First-principles data

compound; symmetry; case; functional; remark; result
ordered InSe₀.₇₅S₀.₂₅; P3̄m1; ordering with P3̄m1 symmetry, 0% of pairs unlike; PET-OMAD-S+D3(BJ) (machine-learned potential); -; energy relative to the P3m1 ordering -0.211 meV atom⁻¹
MoSi2C3; Imm2; -; PBE; -; "unit cell dimension a 3.053 Å; b-axis lattice constant 9.652 Å; length of lattice vector c 4.632 Å; ρ_calc 4.578 g cm⁻³; mean distance to the closest neighbouring atom 1.916 Å; minimum first-shell distance around Si 1.888 Å"
ordered Mg₀.₂Zn₀.₈O; R3m; -; PBEsol; doubtful: it includes the strain energy of another functional's geometry; E_f -1.69 eV per atom
SnGe3O8; Pmmm; +3% biaxial strain in the (001) plane, other dimensions held; PBE; -; "strain energy per atom 31.08 meV atom⁻¹; average in-plane normal stress (+ tensile, − compressive) 14.78 GPa"
NbTaCN; Pm; -; PBEsol; -; V/N 11.0 Å^3/atom
CuAu-ordered GaP₀.₅As₀.₅; -; -; PBEsol; -; Debye temperature from elastic constants 377.5 K
Ag2Cu2Al; R3m; +3.6% uniaxial strain along [0001]; PBE; -; V/N 15.4 Å^3/atom
CoAgCu2Al6; P3m1; +1.6% uniaxial strain along [0001]; PBEsol; -; "unit cell dimension a 4.126 Å; length of lattice vector c 10.18 Å; ρ_calc 5.043 g cm⁻³; mean distance to the closest neighbouring atom 2.442 Å; minimum first-shell distance around Cu 2.437 Å; largest Cu–ligand distance in the first coordination shell 2.887 Å"
Sn₂Au₂CuAg; Immm; (010) in-plane biaxial strain of +2%; PBEsol; -; DOS near EF (about ±0.2 eV) 0.368 states/eV per atom
Gd2SeP; R-3m; +1.5% biaxial strain in the (0001) plane, other dimensions held; PBE; -; magnetic moment 0.00 μ_B/atom
ordered MoS₁.₅Se₀.₅; P3m1; -; PBE; doubtful: it includes the strain energy of another functional's geometry; E_f -0.82 eV per atom
CuNi; P4/nmm; -; PBE; -; "ωp ∥ c 5.175 eV; direction-averaged ρλ 7.334 10⁻¹⁶ Ω m²; ρ0λ within the basal plane 6.725 10⁻¹⁶ Ω m²; ρλ figure of merit for c-axis transport 8.958 10⁻¹⁶ Ω m²"
SnP5; -; sheet; LDA; -; DOS near EF (about ±0.2 eV) 0.374 states/eV per atom
Ta₃Eu₂RbO₁₀; P4/mmm; -; PBE+U; -; V/N 15.2 Å^3/atom
CdMg₃Ge₂Si₂N₈; P1; lattice parameters set to Mg₃ZnGe₂Si₂N₈ values; PBEsol; -; effective mass of electrons 0.30 m_e
SnHfO₄; P2₁/m; -; MACE-MPA-0 (machine-learned potential); -; V/N 12.0 Å^3/atom
Ta₂Zr; I4/mmm; +1.5% axial strain in the [001] direction; PBEsol; -; lowest zone-center optical phonon frequency (negative if imaginary) 137.3 cm^-1
Ba2TiTaO6; P4/mmm; +2.4% uniaxial strain along [001]; TPSS; -; DOS near EF (about ±0.2 eV) 0.240 states/eV per atom
ReMoS₄; -; atomically thin sheet; PBE; -; WF 4.46 eV
Co2OS; R-3m; spins alternating (11-20) planes; PBEsol; -; V/N 10.0 Å^3/atom
Ga₂Zn₄O₇; P6₃/mmc; -0.75% axial strain in the [112̄0] direction; PBEsol; -; "unit cell dimension a 3.204 Å; length of lattice vector c 32.98 Å; ρ_calc 5.844 g cm⁻³; mean distance to the closest neighbouring atom 1.954 Å; minimum first-shell distance around Ga 1.844 Å; largest Ga–ligand distance in the first coordination shell 2.090 Å"
Sb₂OS₂; -; atomically thin sheet, uniaxially strained in-plane by +1.2%, normal to a shortest lattice vector; PBEsol+D3; -; "strain energy per atom 0.514 meV atom⁻¹; in-plane uniaxial stress (+ tensile, − compressive) 0.331 N/m"
Ti₂CaBaO₆; P4mm; -; PBE; -; E_f -3.06 eV per atom
AlB₃N₂As₂; Pmm2; -; PBEsol; -; calculated minimum direct band gap 0.968 eV